Computed values

Compound; Symmetry; Theory; Lowest optical phonon at the zone centre (negative if imaginary) [cm⁻¹]
TaNbMoPd; F-43m; MACE-MPA-0 (machine-learned potential); 139.7